First-principles data

With r²SCAN-D4/SMD//B3LYP-D4 with no outer waters and a literature proton hydration energy, we obtain for the aqueous equilibrium HS2O3⁻ ⇌ S2O3²⁻ + H⁺ (ligand, in any protonation state: thiosulfate) (remark: the same calculation in ωB97M-V/SMD missed its lab check; the method's mean absolute error on like measurements is 3.4 log units) a −log Ka at 25 °C of 10.7.
With rev-vdW-DF2, we obtain for BH2 on Mo(110) with 8.9 preadsorbed Cl atoms per nm² (A = 1.12 nm²) (remark: the layer rearranges into a higher form than its reference, and a lower one may exist) a net charge of the adsorbed species by Bader analysis of -0.63 e, a Δφ on adsorption of -0.01 eV and a highest unscaled harmonic adsorbate frequency ω_max of 2502 cm^-1.
With PBE0-D3(BJ)/SMD//B3LYP-D4, we obtain for the reaction H2O2 + S(GeH3)(GeH2OH) → H2O + S(GeH3)(OGeH2OH) in aqueous solution (in pure water, 1 M undissociated molecules, continuum solvation only) (remark: checked against only a few measurements) a change in Gibbs energy on reaction at 25 °C of -164.3 kJ/mol.
With RPBE, we obtain for a Si dangling bond (backed by two O and one Si) near the interface of SiO2 on Si0.75Ge0.25(110) strained to Si (1.4 Å into the amorphous SiO2 from interface 1, total charge 0, reaction: Si-H + H′2 → Si-H′ + HH′) (remark: one path at one site in one model; the same calculation in HSE06 missed its lab check) an initial state (IS) energy with the noninteracting neutral passivated defect and H2 gas molecule as the reference of 0.87 eV, a relative energy of the transition structure (zero: neutral passivated defect alone + gaseous H2) of 2.68 eV and a final-state energy minus the summed energies of the separate neutral passivated site and gas-phase H2 molecule of 0.28 eV.
With r²SCAN+rVV10, we obtain for polar orthorhombic (Pca21) HfO2 with Gd on 6.25% of the cation sites and compensating vacancies on 1.56% of the O sites (stress-free, one quasi-random Hf30Gd2O63 cell, uniform polarization reversal with the polar and spacer layers swapping roles) (remark: not checked against measurements; another path to the same state is lower) an activation barrier for ferroelectric switching of 93.5 meV per formula unit.
With r²SCAN ΔSCF on r²SCAN+rVV10 geometries, we obtain for a surface Al atom (bonded to 3 N, and to Cl of the adsorbate; 1.7 Å below the adsorbate-free surface's top heavy atom; one of 2 alike) beside intact adsorbed HfCl4 on (0001) surface of AlN with three fluorine atoms for every four outermost aluminum atoms (θ = 1.00 nm⁻²) (remark: its lab check passed, but had no case like this; the slab has an unscreened polarization field; the slab's own field lowers the top's lines by roughly 0.55 eV against the substrate's; a bond of the surface opens) a ΔBE(Al 2p3/2) vs. the substrate peak of 0.32 eV and an Al 2p3/2 CLS in the initial-state approximation, relative to the substrate peak of 0.25 eV.
With ωB97M-V//ωB97X-D3(BJ), we obtain for the gas-phase dissociation Ta(NtBu)(NEt2) → Ta(NtBu) + NEt2 (remark: not checked against measurements) a BDE at 0 K of 3.67 eV.
Calculations on a Zn atom (bonded to 4 O; 3.38 Å from the defect) at an O vacancy holding one H (charge +1; as H on metal; the missing O was bonded to 1 In, 2 Ga and 1 Zn; nearest metals Ga at 1.7 Å, In at 2.5 Å, Ga at 2.6 Å, Zn at 2.7 Å and Ga at 3.4 Å) in a-InGaZnO4 (low density, 5.53 g/cc) with LAK on r²SCAN geometries (remark: such values missed their lab check; a learned potential made the glass) yield a ⁶⁷Zn NMR quadrupolar coupling parameter C_Q of -22.8 MHz.